Calculated properties

[harmonic transition-state theory on r2SCAN+rVV10//rev-vdW-DF2] reaction AlH(CH3)2Br* → AlH(CH3)Br* + CH3* on Al-terminated γ-TiAl(110) (remark: the same calculation in rev-vdW-DF2 missed its lab check on barriers; the slab's lower magnetic state isn't used; further bonds break past the saddle): log10(k_rev/s⁻¹) at 300 °C, per site at unit coverages = 9.1
[r2SCAN+rVV10] hydroxylated α-cristobalite SiO2(101) (4.9 OH/nm², single silanols), etch step (*O)3Si(SH) + HF(g) + H2O(g) → (*O)2SiF(SH) + *OH + H2O(g) (HF breaking the Si-O back bond, with H2O as the proton's relay), 1.63 nm² cell: dipole moment change Δμ_z per cell (z pointing out of the surface, after minus before the step, any volatile product removed) = 0.15 e Å